DFT results

crystal & symmetry & case & theory & remark & result \\
\hline
Al1 As3 B1 Ga1 & P3m1, trigonal & - & PBEsol & doubtful: the gap is so narrow that the bands may be inverted & hole effective mass (harmonic mean over directions) 0.137 m0 \\
TaV3WRu & Imm2 & - & PET-OMat-S (machine-learned potential) & - & bulk modulus B0 218 GPa \\
MnPd5P & P4/mmm & on the lattice of MnNi5P & AM05 & - & electronic density of states near the Fermi level (within about 0.2 eV) 0.231 states/eV per atom; degree of spin polarisation around EF 64.73 %; maximum spin magnetic moment on a single atom 3.454 μ_B \\
Ca2In3GaTe8 & Pm & - & r2SCAN & - & lowest optical phonon frequency at Γ (imaginary shown as negative) 24.03 cm⁻¹ \\
ordered NaGaTe0.5Se1.5 & C2, monoclinic & - & SevenNet-0 (machine-learned potential) & without LO-TO splitting & highest Γ-point phonon frequency 224 cm⁻¹ \\
Cs1 Lu1 Se1 Te1 & R3m, rhombohedral & - & PET-OMat-S (machine-learned potential) & - & G_VRH 18.82 GPa; E_Hill 46.93 GPa; elastic stiffness c11 56.17 GPa; elastic stiffness c12 16.07 GPa; elastic stiffness c13 18.27 GPa; elastic stiffness c33 61.11 GPa \\
Pt1 Ti2 W1 & Fm-3m, cubic & - & PBEsol & - & lowest optical phonon frequency at Γ (imaginary shown as negative) 162.1 cm⁻¹; λe-ph 0.115; electronic MFP λe (T = 300 K) 20.67 nm \\
C54 TiGe2 & Fddd, orthorhombic & ε_biax = +0.5% in the (001) plane & r2SCAN & - & lowest optical phonon frequency at Γ (imaginary shown as negative) 94.43 cm⁻¹ \\